DFT results

| Compound | Symmetry | Case | Method | Ionization potential [eV] |
|---|---|---|---|---|
| magnesium gallium arsenide MgGaAs | C2 | (001) facet, d<sub>slab</sub> = 22.5 Å | GGA-PBEsol | 3.52 |